Simulation summary

r2SCAN gives Ba2ScOsO6 (space group Fm-3m) a ΔHf of -2.8 eV per atom.
r2SCAN+rVV10 gives Sn2PuTlCl8 (space group P-1) a ΔHf of -1.6 eV per atom.
r2SCAN+U gives LiMn2P3O10 (space group P21/m) a ΔHf of -2.5 eV per atom.
r2SCAN predicts that MnNbTi2 (space group P4/mmm) has a ΔHf of 0.0 eV per atom.
r2SCAN predicts that Al3Mn2V3 (space group Immm) has a ΔHf of -0.3 eV per atom.
r2SCAN gives Sn3PtSr2 (space group Fmmm) a ΔHf of -0.8 eV per atom.
r2SCAN+rVV10 gives InEuAs (space group P4/nmm) a ΔHf of -1.0 eV per atom.
r2SCAN+U predicts that KMoO(P2O7) (space group P21/c) has a ΔHf of -2.4 eV per atom.